Computed values

Mg₂Zr₂Al (I4/mmm)
functional: r2SCAN meta-GGA
formation energy: -0.22 eV/atom

Cu₂Ga₂SeSTe₂ (C2)
functional: vdW-DF3-opt2
formation energy: -0.35 eV/atom

HfTeH2 (R3m)
functional: r2SCAN+SOC
formation energy: -0.59 eV/atom

Na₂SiGeH₆ (Pm)
functional: PBEsol+D3
formation energy: -0.08 eV/atom

Ba₂CaCdC₄O₁₂ (Pm)
functional: HSE06 hybrid DFT
remark: doubtful: it includes the strain energy of another functional's geometry
formation energy: -2.13 eV/atom

HfTaNbC₃ (P-3m1)
functional: r2SCAN+rVV10
formation energy: -0.89 eV/atom

Hf₄ZnCu (P4/mmm)
functional: HSE06 hybrid DFT
formation energy: -0.16 eV/atom

NbW₄RuC₆ (P-6m2)
functional: PET-OMat-S (machine-learned potential)
formation energy: -0.05 eV/atom